Calculations on aqueous [La(C6H6O7)(H2O)7]⁺ (capped square antiprismatic, singlet, ligand bound by 2 carboxyl O, protonated at alcohol O and carboxyl O; ligand, in any protonation state: citrate) with B3LYP-D4/C-PCM with no outer waters yield a highest ν_harm of 3841 cm⁻¹. Calculations on one Al atom adsorbed on the Au(111) slab with an applied equibiaxial tensile strain of 3% with transition-state theory on PBEsol with r2SCAN+rVV10's prefactor (remark: not checked against measurements; the adatom is metastable, as it's lower once it enters or rearranges the surface) yield a site-to-site jump frequency per path along the easiest direction at 25 °C of 5.3e+10 s⁻¹ and a site-to-site jump frequency per path along the easiest direction at 100 °C of 1.3e+11 s⁻¹. With r2SCAN+rVV10, we obtain for sphalerite-structure AlN:(Sr,Hf) with 12.5 at.% Sr and 12.5 at.% Hf relative to all cations (fully relaxed Al36Sr6Hf6N48 supercell, one special quasi-random structure) a mean net Bader charge of Al of 2.48 e, a mean net Bader charge of Hf of 2.28 e, a mean net Bader charge of Sr of 1.40 e and a mean net Bader charge of N of -2.32 e. With r2SCAN, we obtain for a nitrogen dopant on a selenium site (N_Se) in ordered Mg0.25Zn0.75Se in P-43m (atomically ordered alloy) an unpaired-electron count n_unp at a net charge of 0 of 1 and an unpaired-electron count n_unp at a net charge of -1 of 0.0. With optB86b-vdW, we obtain for 6L WSe2 (AbA/CaC/AbA/BcB/AbA/BcB) (sites labeled bottom to top, uppercase for anions and lowercase for cations) (remark: not checked against measurements) a valence-band maximum (VBM) vs. vacuum above the slab of -5.075 eV and a conduction-band minimum (CBM) measured from the upper-surface vacuum level of -4.024 eV. With harmonic transition-state theory on r2SCAN+rVV10//rev-vdW-DF2, we obtain for the reaction TiF4* + H* → TiF3* + HF* on Si-terminated C54-TiSi2(111) precovered with 17.6 H per nm² (1.36 nm² of surface per periodic cell) (remark: the same calculation in rev-vdW-DF2 missed its lab check on clean surfaces' barriers; the surface itself rearranges; the layer has a lower arrangement that the search missed; the barrier may be too high, as the path starts above the reactants' lowest state; the layer rearranges into a higher form than its reference, and a lower one may exist; the search may have missed a lower arrangement of the layer; may include a further rebuilding of the surface; a lower path, on which other bonds change too, may exist; the barrier may be too low, as DFT didn't follow the whole path; may be too fast, as any rise to the separated fragments isn't counted) a lg(k_f/s⁻¹) at 200 °C, site-normalised, unit coverages of -19.0, a lg(k_f/s⁻¹) at 300 °C, site-normalised, unit coverages of -13.7 and a lg(k_f/s⁻¹) at 400 °C, site-normalised, unit coverages of -9.9. With r2SCAN, we obtain for the yttrium-carbon pair (Y_Zr–C_O) in ordered Hf0.5Zr0.5O2 in Pc (polar orthorhombic phase, Hf and Zr in alternate (001) planes, charge +2, at a 4-fold site of O, C1 symmetry, local vibrational mode: the highest of 2) (remark: its lab check passed, but had no case like this) a Δω_harm (¹²C→¹³C at defect C) of -24.5 cm⁻¹. With rev-vdW-DF2, we obtain for the band of the bend of OH bonded to Si (the lower in wavenumber of 2 such; one mode per cell) at the reacting site after the step Zn-O-H* + Hf(NMe2)4 → Zn-O-Hf(NMe2)3* + HNMe2 (earlier: ZnMe2 binds at O-H and loses Me as CH4, then H2O replaces the grafted group's Me with OH, releasing CH4) on α-cristobalite SiO2(101) with 4.9 single silanols per nm² (1.6 nm² cell) (remark: such values missed their lab check in r2SCAN+rVV10; the product may have lower forms) a harmonic normal-mode frequency of 1005 cm⁻¹. With r2SCAN, we obtain for a mercury dopant on a gallium site (Hg_Ga) in alpha-gallium(III) nitride (charge -1, atom: Ga with 4 N at 1.89 to 1.96 Å, 3.2 Å from the defect) a net Bader charge on Ga in the ground state of 1.62 e and a Δq_Bader(Ga) relative to the pristine bulk of 0.01 e. Calculations on a Ga atom (bonded to 4 O at 1.84 to 1.90 Å) (the lower in coupling of 2 such) in Ga2O3 (amorphous) (quenched sample no. 7, free of defects) with r2SCAN (remark: such values missed their lab check; a learned potential made the glass; the sign means little, as η is near 1) yield a C_Q (e²qQ/h) of ⁷¹Ga of -14.7 MHz and an EFG tensor asymmetry of 0.97. Calculations on the fluorine-beryllium pair (F_i–Be_Si) in 4H-carborundum (most stable geometry for each charge state) with HSE06 (remark: not checked against measurements) yield a hydrostatic strain-induced shift in formation energy for charge state q = -1 at ΔV/V = -1.5%, with E_F at the valence band maximum of 176 meV, a hydrostatic strain-induced shift in formation energy for charge state q = -1 at ΔV/V = +1.5%, with E_F at the valence band maximum of -175 meV, a formation energy at -2% (001) biaxial strain relative to the unstrained crystal, charge state -1, Fermi level at the valence band maximum of -67 meV, a formation energy at +2% (001) biaxial strain relative to the unstrained crystal, charge state -1, Fermi level at the valence band maximum of -160 meV and a ΔE_form (-1% strain, uniaxial stress ∥ [100], q = -1, E_F at VBM, most stable orientation) of -78 meV. With RPBE, we obtain for one Ni atom adsorbed on the Cu(111) slab with an applied equibiaxial tensile strain of 3% (remark: not checked against measurements) a hopping barrier along the easiest diffusion direction of 0.045 eV.